Calculated properties

| Crystal | Method | Unrelaxed work of adhesion [J m-2] | out-of-plane spacing between the 2D layer and the electrode [Å] | Contact work function [eV] | Change in vacuum level upon adsorption of the 2D material [eV] |
|---|---|---|---|---|---|
| ML WSSe (Se side down) in contact with Ag(110) | r²SCAN+rVV10 | 0.668 | 2.664 | 4.158 | 0.470 |
| ML WSe2 in contact with Cu(110) | r²SCAN+rVV10 | 0.860 | 2.36 | 4.481 | -0.337 |